DFT results

K6ScHf2Te6Cl3 (P-31m) | r2SCAN+rVV10 | crystallographic density Dx: 4.55 g/cc | E_hull (compound itself excluded from the hull): 26 meV/atom | cohesive energy: 3.89 eV per atom | total DOS at the Fermi energy: 0.32 per eV per atom
Li3Y13O10N6 (P4/mmm), compare: mixture | LDA | LDA equilibrium volume: 12.93 Å³/atom | LDA-calculated formation enthalpy ΔHf at 0 K: -2.832 eV per atom
BaGeTeO6 (P312) | r²SCAN | κL along a at 300 K (BTE, r2SCAN): 10.10 W/(m·K) | b-axis κl at T = 300 K obtained by solving the BTE with the r²SCAN functional: 10.10 W/(m·K) | c-axis phonon thermal conductivity κph at T = 300 K (Boltzmann transport equation, r²SCAN meta-GGA): 4.61 W/(m·K) | phonon mean free path at 50% cumulative lattice thermal conductivity at 300 K (BTE, r2SCAN): 27.9 nm | direction-averaged phonon thermal conductivity of the isotopically pure crystal at 300 K from the Boltzmann transport equation with r2SCAN: 8.42 W/(m·K) | four-phonon scattering fraction for heat-carrying modes at 300 K from the Boltzmann transport equation with r2SCAN: 5.5 %
Zn4SiO6 (P2_1) | r²SCAN | shear modulus G: 38 GPa | modulus of elasticity: 102 GPa
TlScTe2 (R-3m), (10-14) surface | r²SCAN | surface energy γ: 0.27 J/m^2
ordered Hg0.125Cd0.875Te (F-43m) | r2SCAN+rVV10 | LTC in the direction of easiest heat flow at 300 K from the phonon Boltzmann equation at the r2SCAN level: 1.79 W/(m·K)
CsRbHfWB2O9 (P2_1) | r²SCAN | E_form: -2.72 eV per atom
Pb2Te7O16 (P3) | HSE06 | volume: 20.4 Å³/atom
Nb2VO6 (P4_2/mnm) | r2SCAN+U | crystallographic density Dx: 5.32 g/cc | E_hull (compound itself excluded from the hull): -20 meV/atom
Lu3Mg2N4 (R-3m) | PBEsol | K0: 151 GPa
HfWO5 (P-1) | r2SCANh | static relative permittivity: 26.0
cadmium germanium arsenide (Pna2_1), wavelength: 850, thickness: 800, diameter: 10, bias: 2.8, gap: HSE06, bands: hse06 | HSE06, with r2SCAN's spin-orbit correction | calculated photodiode band gap: 0.60 eV
RbCoTe2 (P-3m1) | r²SCAN | calculated band-gap energy: 0.41 eV
ordered Ga0.75Al1.25O3 (R3) | HSE06 | calculated lowest direct bandgap: 6.48 eV | calculated band gap with SOC: 6.38 eV | crystallographic density Dx: 5.00 g/cc | E_hull (compound itself excluded from the hull): 24 meV/atom
NdCrB4 (Cmmm), (1 1 0) slab | r²SCAN | surface energy γ: 2.52 J/m^2
Nd2NiRh3Ge4 (P-4m2) | linear response in r2SCAN | electron-phonon coupling constant: 0.73
Lu3GeS2 (C2/c) | r2SCAN, for the best-conducting or the mean polarisation (remark: above a zero of ε1 at 1.33 eV that is too damped to count) | first plasmon energy Ep (best-conducting or mean polarisation): 18.19 eV
Ti3SnO8 (Pm), (0 0 1) slab | r²SCAN | surface energy γ: 0.72 J/m^2
ZrW2N4 (Cc) | r²SCAN | shear modulus G: 133 GPa | modulus of elasticity: 343 GPa
Re3C (R-3c), (11-26) slab | r²SCAN | surface energy γ: 2.84 J/m^2
BaMg(TeO3)2 (Pnma) | PBE0 | volume: 18.7 Å³/atom
LiThSb2 (Pbcm), (1 1 1) slab | r2SCAN+rVV10 | surface energy γ: 0.96 J/m^2
NiAlSi (F-43m) | PBEsol | phonon-limited resistivity along the most conductive direction at 300 K: 6.51 μΩ cm | electrical resistivity anisotropy ratio (max/min): 1.00 | electron-phonon resistivity at 77 K in the Ziman approximation: 0.59 μΩ cm | relative temperature coefficient of the electron-phonon resistivity, d(ln ρ)/dT, at 300 K: 0.409 % per K | Drude scattering time τ at 300 K: 14.1 fs | PBEsol plasma energy: 7.29 eV
ordered Mg0.125Cd0.875Te (F-43m) | at 0 K, r2SCAN+rVV10 | maximum rij^S: 5.86 pm/V | clamped n³r along the optimal direction: 110.4 pm/V | maximum ratio of clamped n³r to the dielectric constant in the field direction: 11.10 pm/V